Computed values

barium oxide (BaO) (P6₃/mmc, no. 194) / r²SCAN+rVV10 / O NQCC (absolute value) 0.222 MHz / highest-frequency O NQR line 0.067 MHz